Calculated properties

Compound, Case, Theory, Remark, Energy relative to the P63/mmc (form 1) structure [meV/atom]
delta′-niobium mononitride, "initial symmetry P63/mmc, configuration 2", LDA, doubtful: it includes the strain energy of another functional's geometry, -174.1